## first transition state in the aqueous oxidation of the Si-C bond of Si(OH)F2-CH3 (a cluster model of a low-k organosilicate) by H2SO5, 3 further explicit waters, etchant at 1 mol/L, its parts already together, multistep oxidation; at this point: Si-O forms and 2 H transfers
ωB97M-V/SMD//B3LYP-D4 results
Si-C Wiberg bond order (bond to the leaving group): 0.82
intrinsic atomic orbital charge on the central Si: 1.91 e
intrinsic atomic orbital charge on the leaving C: -0.94 e
Si-O Wiberg bond order (forming bond): 0.27

## second transition state in the aqueous oxidation of the Si-C bond of Si(OH)F2-CH3 (a cluster model of a low-k organosilicate) by H2O2 with F⁻, 3 further explicit waters, etchant at 1 mol/L, its parts already together, multistep oxidation; at this point: C-O forms, Si-C breaks, O-O breaks and H transfer
ωB97M-V/SMD//B3LYP-D4 results
remark: probably too high, as this functional overestimates saddles with a long O-O bond
Si-C Wiberg bond order (bond to the leaving group): 0.52
intrinsic atomic orbital charge on the central Si: 1.91 e
intrinsic atomic orbital charge on the leaving C: -0.81 e

## the third transition state in the aqueous cleavage of the Si-C bond of SiF3-C6H5 (a cluster model of a low-k film, as made or after a plasma) by F⁻, 3 further explicit waters, etchant at 1 mol/L, associative path; at this point: Si-C breaks and H transfer
ωB97M-V/SMD//B3LYP-D4 results
Si-C Wiberg bond order (bond to the leaving group): 0.35
intrinsic atomic orbital charge on the central Si: 1.96 e
intrinsic atomic orbital charge on the leaving C: -0.43 e

## the second transition state in the aqueous cleavage of the Si-C bond of Si(OH)3-C6H5 (a cluster model of a low-k film, as made or after a plasma) by F⁻, 3 further explicit waters, etchant at 1 mol/L, associative path; at this point: Si-C breaks and 2 H transfers
ωB97M-V/SMD//B3LYP-D4 results
Si-C Wiberg bond order (bond to the leaving group): 0.20
intrinsic atomic orbital charge on the central Si: 1.92 e
intrinsic atomic orbital charge on the leaving C: -0.45 e

## first transition state in the aqueous cleavage of the Si-C bond of Si(OH)2F-CH3 (a cluster model of a low-k organosilicate) by F⁻ with NH4⁺, 3 further explicit waters, etchant at 1 mol/L, its parts already together, associative path; at this point: Si-F forms
ωB97M-V/SMD//B3LYP-D4 results
Si-C Wiberg bond order (bond to the leaving group): 0.78
intrinsic atomic orbital charge on the central Si: 1.87 e
intrinsic atomic orbital charge on the leaving C: -0.94 e
Si-F Wiberg bond order (forming bond): 0.18

## the first intermediate in the aqueous cleavage of the Si-C bond of SiF3-CH=CH2 (a cluster model of a low-k film, as made or after a plasma) by water, 3 further explicit waters, in pure water, associative path; at this point: adduct
ωB97M-V/SMD//B3LYP-D4 results
Si-C Wiberg bond order (bond to the leaving group): 0.77
intrinsic atomic orbital charge on the central Si: 1.92 e
intrinsic atomic orbital charge on the leaving C: -0.62 e
Si-O Wiberg bond order (new bond): 0.56